At the r²SCAN level, the (110) face of magnesium chromate(VI) (MgCrO4) (space group Cmcm) (terminated by O over Cr and 2 O) shows an energy of occupied surface states above the valence band maximum of 1.06 eV and a direction-averaged surface stress (tensile positive) of 0.2 N/m.
At the r2SCAN+rVV10 level, ordered AgTe0.5S1.5 (010) (space group Cmc21) (terminated by Ag2S2 over S) shows an energy of occupied surface states above the valence band maximum of 0.47 eV and a direction-averaged surface stress (tensile positive) of -0.6 N/m.
According to r²SCAN, Br1 Re3 S4 (011) (space group P21/c) (terminated by Br over S) has an energy of occupied surface states above the valence band maximum of 0.38 eV, an energy of the lowest unoccupied surface state below the CBM of 0.71 eV and a direction-averaged surface stress (tensile positive) of 0.0 N/m.
According to r²SCAN, Ga1 O6 Rh1 Sr3 (11-20) (space group R-3c) (terminated by 2 Sr over 2 O) has an energy of occupied surface states above the valence band maximum of 0.15 eV, an energy of the lowest unoccupied surface state below the CBM of 0.90 eV and a direction-averaged surface stress (tensile positive) of 1.6 N/m.